Calculated properties

When an In atom (bonded to 6 O; 3.98 Å from the defect) at interstitial H (charge +1; as a hydroxyl; nearest metals Zn at 2.3 Å, In at 2.7 Å, In at 2.7 Å, In at 2.8 Å and Zn at 3.0 Å) in non-crystalline InGaZnO₄ formed by cooling at 3 kelvin per picosecond is calculated with LAK on r2SCAN geometries (remark: such values missed their lab check, which had only other elements; a learned potential made the glass), the quadrupole coupling C_Q of ¹¹⁵In is 180 MHz. When polar o-Hf₀.₅Zr₀.₅O₂ with 3.12% of the cations replaced by Mn and 1.56% of the O sites left vacant as compensation (cell and ions relaxed to zero stress, single Zr₁₆Hf₁₅MnO₆₃ SQS cell) is calculated with DFT-r2SCAN (remark: not checked against measurements), the lattice constant a is 5.261 Å, the lattice constant b is 5.050 Å and the lattice constant c is 5.091 Å. When Sc-alloyed GaN in the layered hexagonal phase (layers held flat, 25% Sc on cation sites, ordered in full columns along c) (Ga₃₆Sc₁₂N₄₈ supercell, zero stress) is calculated with DFT (LDA) (remark: not checked against measurements), the energy relative to the wurtzite phase is 262.0 meV per formula unit. We ran DFT-PBEsol on Mg substituting for Hf in a stack of amorphous HfO₂ sandwiched between TiN(001) electrodes, with 5.2 nm⁻² of excess O (3.1 Å from the electrode's outer plane at interface 1, in the amorphous HfO2, at a site bonded to 1 N + 7 O, 8.6×10¹³ per cm²) (remark: one site in one model; includes a wider rearrangement of the stack; only its sign was checked against measurements) and found that its shift of the electron barrier (positive if the effective work function rises) is 0.12 eV. When tetragonal (P42/nmc) ZrO₂ doped with 9.38 at.% Ge (cation basis) (cell and ions relaxed to zero stress, single Zr₂₉Ge₃O₆₄ SQS cell) is calculated with DFT-r2SCAN (remark: the same calculation in r2SCAN+rVV10 missed its lab check; the cell is held, and may deform if free), the mean static permittivity (at fixed strain) is 44.1, the lowest principal static permittivity (at fixed strain) is 18.6, the middle principal static permittivity (at fixed strain) is 50.5 and the highest principal static permittivity (at fixed strain) is 63.4. We ran LAK on r2SCAN geometries on an O atom (bonded to 1 In, 1 Ga and 1 Zn at 1.83 to 2.07 Å) in amorphous mixed oxide of indium, gallium and zinc in the atomic proportions 3:1:2 (melt-quench model no. 1, without defects) (remark: such values missed their lab check; a learned potential made the glass) and found that its quadrupole coupling C_Q of ¹⁷O is 4.52 MHz. When gaseous BCl3(NMe3) (name: trichloro(trimethylamine)boron) is calculated with ωB97X-D3(BJ), the zero-point energy is 3.651 eV. We ran TASK on interstitial hydrogen near the interface between amorphous Al₂O₃ and the underlying amorphous InGa₃Zn₂O₈ (depth of 0.6 Å in amorphous InGa₃Zn₂O₈ from interface 1, 1 O neighbor(s) in charge state +1, 1 Ga and 1 Zn neighbor(s) in charge state -1) (remark: one site in one model; the H stays a proton, with its electrons on the stack's own atoms; not converged with the cell's size; its depth differs with its charge; the same calculation in HSE06 missed its lab check) and found that its effective correlation energy U (charge 0) is -4.16 eV.